Computed values

With r²SCAN, we obtain for Ta₂V₃Mo (No. 166) a states at Fermi level with spin-orbit coupling of 0.38 per eV per atom.
Calculations on KPa₂S₅ (No. 71) with r2SCAN+rVV10 yield a states at Fermi level with spin-orbit coupling of 0.67 per eV per atom.
With r²SCAN, we obtain for LuAgPb (No. 189) a states at Fermi level with spin-orbit coupling of 0.12 per eV per atom.
Calculations on Y2HfAl9 (P4/mmm) with r²SCAN yield a states at Fermi level with spin-orbit coupling of 0.24 per eV per atom and a cohesive energy with spin-orbit coupling of 4.31 eV/atom.